r²SCAN+rVV10 gives Y4SbTe3 in Pm-3m, no. 221 an Y 4d electron count per atom (filled states) of 2.2, a Sb 5s electron count per atom (filled states) of 1.5, an occupied Sb 5s band center relative to the Fermi level of -10.10 eV, a Sb 5p electron count per atom (filled states) of 3.9, an occupied Sb 5p band center relative to the Fermi level of -3.12 eV and a Te 5s electron count per atom (filled states) of 1.6. r²SCAN gives LaYCo2Si4 in Amm2, no. 38 a La 5d electron count per atom (filled states) of 2.4, an occupied La 5d band center relative to the Fermi level of -2.85 eV, a La 4f electron count per atom (filled states) of 0.2, an occupied La 4f band center relative to the Fermi level of -1.80 eV, an Y 4d electron count per atom (filled states) of 2.2 and an occupied Y 4d band center relative to the Fermi level of -2.73 eV. r²SCAN predicts that LaMg2Cu2Ge2 in R-3m, no. 166 has a La 5d electron count per atom (filled states) of 2.3, an occupied La 5d band center relative to the Fermi level of -2.46 eV, a La 4f electron count per atom (filled states) of 0.2, an occupied La 4f band center relative to the Fermi level of -1.92 eV, a Cu 3d electron count per atom (filled states) of 9.8 and an occupied Cu 3d band center relative to the Fermi level of -3.50 eV. r²SCAN predicts that Sc2MgTiN in P4/mmm, no. 123 has a Sc 3d electron count per atom (filled states) of 1.9, an occupied Sc 3d band center relative to the Fermi level of -1.53 eV, a Ti 3d electron count per atom (filled states) of 2.8, an occupied Ti 3d band center relative to the Fermi level of -1.41 eV, a N 2p electron count per atom (filled states) of 4.3 and an occupied N 2p band center relative to the Fermi level of -4.48 eV. r²SCAN gives Ti9Fe2Ru18B8 in P4/mbm, no. 127 a B 2p electron count per atom (filled states) of 2.5 and an occupied B 2p band center relative to the Fermi level of -4.30 eV. r²SCAN gives CrRh9Ir2 in P4/mmm, no. 123 a Cr 3d electron count per atom (filled states) of 4.9, an occupied Cr 3d band center relative to the Fermi level of -2.23 eV, a Rh 4d electron count per atom (filled states) of 8.1, an occupied Rh 4d band center relative to the Fermi level of -3.20 eV, an Ir 5d electron count per atom (filled states) of 7.8 and an occupied Ir 5d band center relative to the Fermi level of -3.52 eV. r²SCAN gives TiVIr2 in P4/mmm a Ti 3d electron count per atom (filled states) of 2.8, an occupied Ti 3d band center relative to the Fermi level of -2.63 eV, a V 3d electron count per atom (filled states) of 3.8, an occupied V 3d band center relative to the Fermi level of -2.17 eV, an Ir 5d electron count per atom (filled states) of 8.0 and an occupied Ir 5d band center relative to the Fermi level of -3.40 eV. r²SCAN+rVV10 gives TaHI6 in P-1, no. 2 a Ta 5d electron count per atom (filled states) of 3.6, a H 1s electron count per atom (filled states) of 0.7, a centroid of the occupied H 1s PDOS (E_VBM = 0) of -5.53 eV, an I 5p electron count per atom (filled states) of 5.1 and a centroid of the occupied I 5p PDOS (E_VBM = 0) of -1.97 eV. r²SCAN predicts that Ti2PTe in R3m, no. 160 has a Te 5p electron count per atom (filled states) of 4.4 and an occupied Te 5p band center relative to the Fermi level of -4.36 eV. r²SCAN gives Y2Ni4Sn3 in Cmce, no. 64 a Sn 5p electron count per atom (filled states) of 3.0 and an occupied Sn 5p band center relative to the Fermi level of -3.55 eV. r²SCAN+rVV10 gives Cs3CeY2Se6 in C2/m, no. 12 a Cs 5p electron count per atom (filled states) of 6.0, a centroid of the occupied Cs 5p PDOS (E_VBM = 0) of -9.58 eV, a Ce 5d electron count per atom (filled states) of 1.7, a Ce 4f electron count per atom (filled states) of 1.2, a centroid of the occupied Ce 4f PDOS (E_VBM = 0) of -0.21 eV and an Y 4d electron count per atom (filled states) of 1.7. r²SCAN+rVV10 gives C7H4AgBrO3 in P21/c, no. 14 an Ag 4d electron count per atom (filled states) of 9.9, a centroid of the occupied Ag 4d PDOS (E_VBM = 0) of -1.99 eV, a H 1s electron count per atom (filled states) of 0.6, a centroid of the occupied H 1s PDOS (E_VBM = 0) of -6.74 eV, a C 2p electron count per atom (filled states) of 2.6 and a centroid of the occupied C 2p PDOS (E_VBM = 0) of -5.50 eV. r²SCAN predicts that CaLaGa3S7 in P21, no. 4 has a S 3p electron count per atom (filled states) of 4.8 and a centroid of the occupied S 3p PDOS (E_VBM = 0) of -2.01 eV. r²SCAN gives Sn3GeO8 in Immm, no. 71 a Sn 5s electron count per atom (filled states) of 0.6, a centroid of the occupied Sn 5s PDOS (E_VBM = 0) of -6.85 eV, a Sn 5p electron count per atom (filled states) of 0.9, a centroid of the occupied Sn 5p PDOS (E_VBM = 0) of -4.11 eV, a Ge 4s electron count per atom (filled states) of 0.6 and a centroid of the occupied Ge 4s PDOS (E_VBM = 0) of -7.92 eV. r²SCAN predicts that Ba2IrGa7 in P-4m2, no. 115 has a Ga 4p electron count per atom (filled states) of 2.3 and an occupied Ga 4p band center relative to the Fermi level of -3.28 eV. r²SCAN+rVV10 predicts that TlPbO2Br in P21/m, no. 11 has a Pb 6p electron count per atom (filled states) of 1.1, a centroid of the occupied Pb 6p PDOS (E_VBM = 0) of -2.46 eV, a Br 4p electron count per atom (filled states) of 5.3, a centroid of the occupied Br 4p PDOS (E_VBM = 0) of -2.14 eV, an O 2p electron count per atom (filled states) of 4.9 and a centroid of the occupied O 2p PDOS (E_VBM = 0) of -2.43 eV. r²SCAN gives Mg11In9Ga4 in Cmmm, no. 65 an In 5s electron count per atom (filled states) of 1.4, an occupied In 5s band center relative to the Fermi level of -5.34 eV, an In 5p electron count per atom (filled states) of 2.6, an occupied In 5p band center relative to the Fermi level of -3.18 eV, a Ga 4s electron count per atom (filled states) of 1.5 and an occupied Ga 4s band center relative to the Fermi level of -6.00 eV. r²SCAN gives Rh2PtBi4 in Fdd2, no. 43 a Bi 6p electron count per atom (filled states) of 3.1 and an occupied Bi 6p band center relative to the Fermi level of -3.31 eV. r²SCAN gives Mn6Ga5Al in Cmmm, no. 65 an Al 3p electron count per atom (filled states) of 2.5 and an occupied Al 3p band center relative to the Fermi level of -3.83 eV. r²SCAN gives AcSc(PO4)2 in P-3m1, no. 164 a Sc 3d electron count per atom (filled states) of 1.1, a centroid of the occupied Sc 3d PDOS (E_VBM = 0) of -3.80 eV, an Ac 6d electron count per atom (filled states) of 1.0, a centroid of the occupied Ac 6d PDOS (E_VBM = 0) of -2.96 eV, an Ac 5f electron count per atom (filled states) of 0.4 and a centroid of the occupied Ac 5f PDOS (E_VBM = 0) of -2.49 eV. r²SCAN gives Sr2IrN2 in I4/mmm an Ir 5d electron count per atom (filled states) of 7.4, an occupied Ir 5d band center relative to the Fermi level of -3.45 eV, a N 2p electron count per atom (filled states) of 4.4 and an occupied N 2p band center relative to the Fermi level of -3.71 eV. r²SCAN+U predicts that SrFe3(P2O7)2 in P21/c has a Fe 3d electron count per atom (filled states) of 6.2, a centroid of the occupied Fe 3d PDOS (E_VBM = 0) of -3.30 eV, a P 3p electron count per atom (filled states) of 1.1, a centroid of the occupied P 3p PDOS (E_VBM = 0) of -7.18 eV, an O 2p electron count per atom (filled states) of 5.1 and a centroid of the occupied O 2p PDOS (E_VBM = 0) of -4.85 eV. r²SCAN predicts that Ho5Si3C in P63/mcm, no. 193 has a Ho 5d electron count per atom (filled states) of 2.0, a Si 3p electron count per atom (filled states) of 3.1, an occupied Si 3p band center relative to the Fermi level of -1.82 eV, a C 2p electron count per atom (filled states) of 3.2 and an occupied C 2p band center relative to the Fermi level of -1.72 eV. r²SCAN+rVV10 predicts that C17H13NO3 in P-1, no. 2 has a N 2p electron count per atom (filled states) of 3.2 and a centroid of the occupied N 2p PDOS (E_VBM = 0) of -5.50 eV.